- KZnBP<sub>2</sub>O<sub>8</sub> (space group C2/c): r2SCAN electron mass (at 15° from [10−1]) 0.58 m_e, electron mass (at 7° from [101]) 0.62 m_e, electron mass (along b) 0.63 m_e
- NiMn<sub>5</sub>O<sub>4</sub>(BO<sub>3</sub>)<sub>2</sub> (space group Pmc2<sub>1</sub>): r²SCAN+U mean electron effective mass 3.60 m_e
- TaPtCu (space group Imm2): r2SCAN bulk modulus 237 GPa
- SrZnCo(PO<sub>4</sub>)<sub>2</sub> (space group P-1): r²SCAN+U elastic constant (C11) 175 GPa, elastic constant (C12) 69.9 GPa, elastic constant (C13) 67.9 GPa, elastic constant (C22) 109 GPa, elastic constant (C23) 63.1 GPa, elastic constant (C33) 147 GPa
- RbCuMgF<sub>6</sub> (space group Imma): r2SCAN quadrupole coupling size (Cu) 23.6 MHz, highest NQR line (Cu) 11.8 MHz, field gradient Vzz (Mg) -1.49 ×10²¹ V/m², field gradient's asymmetry (Mg) 0.30, quadrupole coupling size (Mg) 7.19 MHz, highest NQR line (Mg) 2.12 MHz
- Ba<sub>2</sub>CuAs<sub>2</sub> (space group C2/m): r²SCAN+rVV10 bulk over shear modulus 1.62, longitudinal sound speed 3.94 km/s, transverse sound speed 2.29 km/s, mean sound speed 2.55 km/s, Debye temperature 250 K, minimum lattice thermal conductivity 0.52 W/(m K)
- BaNiSi2 (space group R-3m): r2SCAN absorption of a small sphere in water (400 to 700 nm) 15 μm²/μm³, absorption of a small sphere in water (700 to 1350 nm) 11 μm²/μm³
- BaAuBi (space group P6<sub>3</sub>/mmc): r²SCAN+rVV10 sunlight absorbed by an opaque piece 55 %, daylight through a 10 nm film 24 %, width of hyperbolic range 0.00 eV, mean interband ε2 from 800 to 2500 nm 9.6
- Tb3Os (space group Pnma): r2SCAN interband ε2 (3 eV) 16, interband ε2 (5 eV) 6.6
- NbIrAuZn (space group P4mm): r2SCAN electrons per atom (filled shells, Nb 4d) 4.2, band centre from the Fermi level (filled shells, Nb 4d) -2.58 eV, electrons per atom (filled shells, Ir 5d) 8.1, band centre from the Fermi level (filled shells, Ir 5d) -3.09 eV, electrons per atom (filled shells, Au 5d) 9.7, band centre from the Fermi level (filled shells, Au 5d) -5.19 eV
- RbKFe2S4 (space group C2): r²SCAN+rVV10 gap slope with pressure -35.0 meV/GPa, calculated gap slope with log volume 0.76 eV, calculated least direct gap slope with log volume 0.80 eV, log moment slope with log volume 0.21, hydrostatic bulk modulus 21.7 GPa
- Mg<sub>2</sub>Pt<sub>3</sub>Au<sub>3</sub> (space group Pmmm): r2SCAN elastic constant (C11) 228 GPa, elastic constant (C12) 135 GPa, elastic constant (C13) 141 GPa, elastic constant (C22) 223 GPa, elastic constant (C23) 136 GPa, elastic constant (C33) 220 GPa